Calculated properties

* EtCOOH adsorbed on TiN(111), with a full layer of O in the places of the next N, molecular adsorption, coverage 1.08 nm⁻²: r2SCAN+rVV10 (remark: an idealized termination; at best metastable, as a reacted form is lower in r2SCAN+rVV10; a bond of the surface opens) d_min(O_ads-Ti_surf) 1.99 Å, shortest hydrogen bond (O-H···O), adsorbate H to acceptor 1.60 Å, largest C-O bond length change upon adsorption -0.068 Å, largest O-H bond length change upon adsorption 0.049 Å, largest C-C bond length change upon adsorption -0.011 Å